| Crystal | Space group | System | Theory | Remark | Defect formation energy at mid-gap [eV] | Lowest-formation-energy charge state at midgap [e] |
|---|---|---|---|---|---|---|
| zinc-blende InP | F-43m | W on In's site, with the pure elements as reservoirs | rev-vdW-DF2 with HSE06 band edges | not checked against measurements | 2.25 | 1 |
| zinc-blende boron phosphide | - | C on the P site, chemical potentials referenced to the elemental phases | r²SCAN with HSE06 band edges | not checked against measurements | 2.18 | -1 |